NaWN2 (No. 194) | DFT (r2SCAN) | mean atomic volume 11.0 A^3/atom
NaSr2Y2Os6Si6 (No. 139) | DFT (r2SCAN) | mean atomic volume 20.6 A^3/atom